harmonic transition-state theory on r2SCAN+rVV10//rev-vdW-DF2 predicts that the reaction PH2* → PH* + H* on Si-terminated NiSi2(111) (remark: the same calculation in rev-vdW-DF2 missed its lab check on barriers) has a log10 of the forward rate constant in s⁻¹ (200 °C) of 3.3, a log10 of the forward rate constant in s⁻¹ (300 °C) of 4.8, a log10 of the forward rate constant in s⁻¹ (400 °C) of 5.9 and a log10 of the backward rate constant in s⁻¹ (300 °C, per site at unit coverages) of 3.8.
harmonic transition-state theory on optB88-vdW//rev-vdW-DF2 gives the formation of ScBr₂* and AlBr* from ScBr₃* and Al* on the Al/Sc-terminated Al₃Sc (111) facet (remark: the same calculation in rev-vdW-DF2 missed its lab check on barriers) a log10 of the forward rate constant in s⁻¹ (200 °C, per site at unit coverages) of 2.1, a log10 of the forward rate constant in s⁻¹ (300 °C, per site at unit coverages) of 3.9, a log10 of the forward rate constant in s⁻¹ (400 °C, per site at unit coverages) of 5.2 and a log10 of the backward rate constant in s⁻¹ (300 °C, per site at unit coverages) of 11.2.
harmonic transition-state theory on r2SCAN+rVV10//rev-vdW-DF2 gives the reaction NiCp2* → Ni(cyclo[CCHCHCHCH])(Cp)* + H* on Ni-terminated δ-Ni2Si(100) (axes b < a < c) (remark: the same calculation in rev-vdW-DF2 missed its lab check on barriers) a log10 of the forward rate constant in s⁻¹ (200 °C) of 3.7, a log10 of the forward rate constant in s⁻¹ (300 °C) of 5.4, a log10 of the forward rate constant in s⁻¹ (400 °C) of 6.6, a log10 of the backward rate constant in s⁻¹ (300 °C, per site at unit coverages) of -17.2 and a log10 of the reaction probability per collision from the gas (300 °C) of 0.0.
harmonic transition-state theory on RPBE//rev-vdW-DF2 predicts that the decomposition of surface-bound N₂H₄ to surface-bound NH₂NH and H on Ir(111) with 7.8 coadsorbed F atoms per nm² (slab area 1.03 × 10⁻¹⁴ cm² per cell) (remark: the barrier may be too high, as the path starts above the reactants' lowest state) has a log10 of the forward rate constant in s⁻¹ (200 °C) of -2.9, a log10 of the forward rate constant in s⁻¹ (300 °C) of 0.0, a log10 of the forward rate constant in s⁻¹ (400 °C) of 2.0 and a log10 of the backward rate constant in s⁻¹ (300 °C, per site at unit coverages) of 3.8.
harmonic transition-state theory on rev-vdW-DF2 gives the reaction Mo((CH3)3CN)(N(CH3)2)2* → Mo((CH3)3CN)(N(CH3)2)* + N(CH3)2* on Mo(110) (remark: this method missed its lab check on barriers) a log10 of the forward rate constant in s⁻¹ (200 °C) of 6.9, a log10 of the forward rate constant in s⁻¹ (300 °C) of 8.0, a log10 of the forward rate constant in s⁻¹ (400 °C) of 8.7 and a log10 of the backward rate constant in s⁻¹ (300 °C, per site at unit coverages) of 4.1.
harmonic transition-state theory on rev-vdW-DF2 predicts that the surface reaction Ti(CH₃)Br₃(a) → TiBr₃(a) + CH₃(a) over Al-terminated TiAl(110) (γ phase) (remark: this method missed its lab check on barriers) has a log10 of the forward rate constant in s⁻¹ (200 °C) of 7.5, a log10 of the forward rate constant in s⁻¹ (300 °C) of 8.6, a log10 of the forward rate constant in s⁻¹ (400 °C) of 9.4 and a log10 of the backward rate constant in s⁻¹ (300 °C, per site at unit coverages) of 9.7.
harmonic transition-state theory on rev-vdW-DF2 predicts that the reaction SiHF* → SiF* + H* on Si-terminated hexagonal MoSi2(10-11) (remark: this method missed its lab check on barriers; an earlier saddle may be higher; no saddle was found on the path) has a log10 of the forward rate constant in s⁻¹ (200 °C) of 12.4, a log10 of the forward rate constant in s⁻¹ (300 °C) of 12.5, a log10 of the forward rate constant in s⁻¹ (400 °C) of 12.7 and a log10 of the backward rate constant in s⁻¹ (300 °C, per site at unit coverages) of 8.7.
harmonic transition-state theory on rev-vdW-DF2 gives the reaction CH2CH* → CH2C* + H* on Co/Si-terminated CoSi(100) (remark: this method missed its lab check on barriers) a log10 of the forward rate constant in s⁻¹ (200 °C) of 1.8, a log10 of the forward rate constant in s⁻¹ (300 °C) of 3.8, a log10 of the forward rate constant in s⁻¹ (400 °C) of 5.2 and a log10 of the backward rate constant in s⁻¹ (300 °C, per site at unit coverages) of 9.4.